Simulation summary

a Ge vacancy near the interface of SiO2 on Si0.75Ge0.25(001) strained to Si, 2.1 Å into the Si0.75Ge0.25 from interface 1, at a site bonded to 1 Ge + 3 Si; HSE06 (remark: one site in one model); net magnetic moment (spin only) in charge state -1: 1 μB; shortest Si-Si distance across the vacancy in charge state -1: 2.56 Å; largest atomic Hirshfeld spin population, on Si, charge state -1: 0.47 μB
an O vacancy with added N near the interface of amorphous Al2O3 on amorphous In3GaZn2O8, 0.6 Å into the amorphous In3GaZn2O8 from interface 2; HSE06 (remark: one site in one model); net magnetic moment (spin only) in charge state +1: 0.00 μB; N–O bond length, the shortest bond of the N atom, in charge state +1: 1.54 Å; atomic charge of N in the intrinsic atomic orbital basis, charge state +1: -0.59 e
N on O's site with added F near the interface of amorphous Al2O3 on amorphous InGaZnO4, 6.5 Å into the amorphous InGaZnO4 from interface 1; HSE06 (remark: one site in one model); net magnetic moment (spin only) in charge state 0: 0.00 μB
N replacing one S atom in isolated 1L puckered SnS; HSE06 (remark: such sites, shapes and spins missed their lab check); net magnetic moment from spin at q = -1: 0.0 μB; nearest-neighbour N–Sn distance in charge state -1: 2.10 Å; QB(N) at q = -1: -1.60 e
Mg on Mo's site in free-standing monolayer 2H-MoS2; HSE06 (remark: such sites, shapes and spins missed their lab check); net magnetic moment from spin at q = +1: 1 μB; nearest-neighbour Mg–S distance in charge state +1: 2.51 Å; QB(Mg) at q = +1: 1.67 e; nearest-neighbour Mg–S distance in charge state 0: 2.49 Å; QB(Mg) at q = 0: 1.68 e; nearest-neighbour Mg–S distance in charge state -1: 2.50 Å
extra carbon atom in an interstitial position near the SiO2/SiC(1-100) boundary (4H polytype), 5.7 Å into the amorphous SiO2 from interface 1, bonded to 1 O + 1 Si at charge +2, bonded to 1 O + 2 Si at charge -2; HSE06 (remark: one site in one model); net magnetic moment (spin only) in charge state +1: 1 μB; C–O bond length, the shortest bond of the C atom, in charge state +1: 1.205 Å; atomic charge of C in the intrinsic atomic orbital basis, charge state +1: 0.12 e; largest atomic Hirshfeld spin population, on C, charge state +1: 0.60 μB
near-interface V_O in a HfO2/SiO2/Si(110) heterostructure, 4.8 Å into the amorphous HfO2 from interface 2, the first interface of SiO2 with HfO2, at a site bonded to 3 Hf; HSE06 (remark: one site in one model); net magnetic moment (spin only) in charge state +1: 1 μB; shortest Hf-Hf distance across the vacancy in charge state +1: 3.38 Å; largest atomic Hirshfeld spin population, on Hf, charge state +1: 0.46 μB
V_O near the SiO2/Si(001) interface, model 2, 2.5 Å into the amorphous SiO2 from interface 1, at a site bonded to 2 Si; HSE06 (remark: one site in one model); net magnetic moment (spin only) in charge state +2: 0.00 μB; shortest Si-Si distance across the vacancy in charge state +2: 5.30 Å
Ag_Pd substitutional impurity in unsupported 2D penta-PdSe2; HSE06 (remark: such sites, shapes and spins missed their lab check); net magnetic moment from spin at q = -1: 0.0 μB; nearest-neighbour Ag–Se distance in charge state -1: 2.67 Å; QB(Ag) at q = -1: 0.34 e
SiO2 layer on Si0.5Ge0.5(001) strained to match silicon in-plane, Si dangling bond (backed by two Si and one Ge, a centre of the Pb family) near the interface, 0.9 Å into the Si0.5Ge0.5 from interface 1; HSE06 (remark: one site in one model); net magnetic moment (spin only) in charge state +1: 0.00 μB; Si–Si bond length, the shortest bond of the Si atom, in charge state +1: 2.275 Å; atomic charge of Si in the intrinsic atomic orbital basis, charge state +1: 0.13 e
interstitial H near the Si3N4/Al0.25Ga0.75N interfaces on both polar faces, 3.6 Å into the Al0.25Ga0.75N from interface 1, the metal face, (0001), of Al0.25Ga0.75N against Si3N4, bonded to 1 N at charge +1, bonded to 1 Al + 2 Ga at charge -1; HSE06 (remark: one site in one model; the H stays a proton, with its electrons on the stack's own atoms); net magnetic moment (spin only) in charge state 0: 1 μB; H–N bond length, the shortest bond of the H atom, in charge state 0: 1.042 Å; atomic charge of H in the intrinsic atomic orbital basis, charge state 0: 0.21 e; largest atomic Hirshfeld spin population, on Ga, charge state 0: 0.31 μB
oxygen vacancy with incorporated sulfur near the interface between amorphous SiO2 and the amorphous InGaZnO4 beneath it, 0.8 Å into the amorphous InGaZnO4 from interface 1; HSE06 (remark: one site in one model); net magnetic moment (spin only) in charge state +1: 1 μB; S–Si bond length, the shortest bond of the S atom, in charge state +1: 2.178 Å; atomic charge of S in the intrinsic atomic orbital basis, charge state +1: -0.11 e; largest atomic Hirshfeld spin population, on S, charge state +1: 0.63 μB
interstitial H near the Si3N4/GaN interfaces on both polar faces, 2.5 Å into the amorphous Si3N4 from interface 2, the N face, (000-1), of GaN against Si3N4, bonded to 1 N at charge +1, bonded to 1 Si at charge -1; HSE06 (remark: one site in one model); net magnetic moment (spin only) in charge state +1: 0.00 μB; H–N bond length, the shortest bond of the H atom, in charge state +1: 1.012 Å; atomic charge of H in the intrinsic atomic orbital basis, charge state +1: 0.31 e
near-interfacial V_O in an amorphous HfO2/In3GaZn2O8 bilayer, both layers amorphous, 3.4 Å into the amorphous HfO2 from interface 2, at a site bonded to 4 Hf; HSE06 (remark: one site in one model); net magnetic moment (spin only) in charge state +2: 0.00 μB; shortest Hf-Hf distance across the vacancy in charge state +2: 3.62 Å
V_O–2F complex near the a-Al2O3/bixbyite In2O3(001) interface, 4.7 Å into the bixbyite In2O3 from interface 1; HSE06 (remark: one site in one model); net magnetic moment (spin only) in charge state 0: 0.00 μB
O vacancy plus added SH near the interface between amorphous HfO2 and the amorphous In2O3 beneath it, 0.6 Å into the amorphous In2O3 from interface 1; HSE06 (remark: one site in one model; the passivant doesn't stay bonded at the defect); net magnetic moment (spin only) in charge state +1: 0.00 μB
Si₂N dangling-bond center near the Si(001)–Si3N4 interface after H addition, 1.4 Å into the amorphous Si3N4 from interface 2; HSE06 (remark: one site in one model); net magnetic moment (spin only) in charge state 0: 0.00 μB
Fe substituting for Se in free-standing monolayer 2H-MoSe2; HSE06 (remark: the spin is unsure; such sites, shapes and spins missed their lab check); net magnetic moment from spin at q = 0: 4 μB
N dangling bond (backed by three Al) with O in place of the N near the interface of Al2O3 on Al0.25Ga0.75N(0001), 1.3 Å into the Al0.25Ga0.75N from interface 2, the N face, (000-1), of Al0.25Ga0.75N against Al2O3; HSE06 (remark: one site in one model); net magnetic moment (spin only) in charge state +1: 1 μB; O–Al bond length, the shortest bond of the O atom, in charge state +1: 1.829 Å; atomic charge of O in the intrinsic atomic orbital basis, charge state +1: -0.86 e; largest atomic Hirshfeld spin population, on N, charge state +1: 0.72 μB
oxygen vacancy with incorporated nitrogen near the interface between amorphous HfO2 and the amorphous InGaZn4O7 beneath it, 1.8 Å into the amorphous InGaZn4O7 from interface 1; HSE06 (remark: one site in one model); net magnetic moment (spin only) in charge state 0: 1 μB; N–Ga bond length, the shortest bond of the N atom, in charge state 0: 1.875 Å; atomic charge of N in the intrinsic atomic orbital basis, charge state 0: -0.88 e; largest atomic Hirshfeld spin population, on N, charge state 0: 0.75 μB
O vacancy plus added NH near the interface between amorphous Al2O3 and the amorphous InGa3Zn2O8 beneath it, 0.3 Å into the amorphous InGa3Zn2O8 from interface 1; HSE06 (remark: one site in one model; the passivant doesn't stay bonded at the defect); net magnetic moment (spin only) in charge state +1: 1 μB; largest atomic Hirshfeld spin population, on N, charge state +1: 0.77 μB
V_O near the Si4O5N2/Si(001) interface, 0.6 Å into the amorphous Si4O5N2 from interface 1, at a site bonded to 2 Si; HSE06 (remark: one site in one model); net magnetic moment (spin only) in charge state +2: 0.00 μB; shortest Si-Si distance across the vacancy in charge state +2: 4.64 Å
near-interfacial V_O in an amorphous HfO2/InGa3Zn2O8 bilayer, both layers amorphous, 0.2 Å into the amorphous HfO2 from interface 1, at a site bonded to 2 Hf + 1 In; HSE06 (remark: one site in one model); net magnetic moment (spin only) in charge state 0: 0.00 μB; d_min(Hf-In) across the vacancy, q = 0: 2.97 Å
an O vacancy near the interface of amorphous Al2O3 on amorphous InGaZn4O7, 6.7 Å into the amorphous InGaZn4O7 from interface 2, at a site bonded to 1 Ga + 1 In + 1 Zn; HSE06 (remark: one site in one model); net magnetic moment (spin only) in charge state +2: 0.00 μB; d_min(Ga-Zn) across the vacancy, q = +2: 3.20 Å
an adatom of Se on free-standing monolayer WSe2 (2H) under 2% biaxial compression; HSE06 (remark: such sites, shapes and spins missed their lab check); net magnetic moment from spin at q = 0: 0.0 μB; net magnetic moment from spin at q = -1: 1 μB
an O vacancy near the interface of orthorhombic Hf0.5Zr0.5O2(100) on amorphous SiO2, 0.7 Å into the orthorhombic Hf0.5Zr0.5O2 from interface 1, at a site bonded to 1 Hf + 1 Zr; HSE06 (remark: one site in one model); net magnetic moment (spin only) in charge state +2: 0.00 μB; d_min(Zr-Hf) across the vacancy, q = +2: 3.90 Å
interstitial H near the interface of Al2O3 on 4H-SiC(0001), 4.9 Å into the amorphous Al2O3 from interface 1, the Si face, (0001), of 4H-SiC against Al2O3, bonded to 1 O at charge +1, bonded to 2 Al at charge -1; HSE06 (remark: one site in one model; its depth differs with its charge); net magnetic moment (spin only) in charge state -1: 0.00 μB; H–Al bond length, the shortest bond of the H atom, in charge state -1: 1.524 Å; atomic charge of H in the intrinsic atomic orbital basis, charge state -1: -0.22 e
interstitial O near the a-HfO2/a-InGaZnO4 interface, 0.5 Å into the amorphous HfO2 from interface 1, bonded to 1 Hf + 1 O + 1 Zn at charge 0, bonded to 1 Hf + 1 In + 1 Zn at charge -2; HSE06 (remark: one site in one model; its depth differs with its charge); net magnetic moment (spin only) in charge state -1: 1 μB; O–Zn bond length, the shortest bond of the O atom, in charge state -1: 2.064 Å; atomic charge of O in the intrinsic atomic orbital basis, charge state -1: -0.64 e; largest atomic Hirshfeld spin population, on O, charge state -1: 0.77 μB
H_i near the pseudomorphic Si0.75Ge0.25/Si(001) interface, 1.3 Å into the Si from interface 1, bonded to 2 Si at charge +1, bonded to 1 Si at charge -1; HSE06 (remark: one site in one model); net magnetic moment (spin only) in charge state +1: 0.00 μB; H–Si bond length, the shortest bond of the H atom, in charge state +1: 1.591 Å; atomic charge of H in the intrinsic atomic orbital basis, charge state +1: -0.14 e
Se vacancy near the interface of amorphous HfO2 on monolayer WSe2, 1.6 Å into the monolayer WSe2 from interface 2, at a site bonded to 3 W; HSE06+D3(BJ) (remark: one site in one model); net magnetic moment (spin only) in charge state -2: 0.00 μB; shortest W-W distance across the vacancy in charge state -2: 2.81 Å
H-adatom-decorated Mo_W in isolated 1L 2H-WS2; HSE06 (remark: such sites, shapes and spins missed their lab check); net magnetic moment from spin at q = -1: 0.0 μB; nearest-neighbour Mo–S distance in charge state -1: 2.35 Å; QB(Mo) at q = -1: 1.15 e; nearest-neighbour H–S distance in charge state -1: 1.41 Å; z(H) − z(outer atomic plane), charge state q = -1: 1.09 Å; QB(H) at q = -1: -0.06 e
near-interfacial V_O in an amorphous Al2O3/SiO2 bilayer, both layers amorphous, 0.5 Å into the amorphous SiO2 from interface 1, at a site bonded to 1 Al + 1 Si; HSE06 (remark: one site in one model); net magnetic moment (spin only) in charge state +1: 1 μB; d_min(Si-Al) across the vacancy, q = +1: 3.23 Å; largest atomic Hirshfeld spin population, on Si, charge state +1: 0.52 μB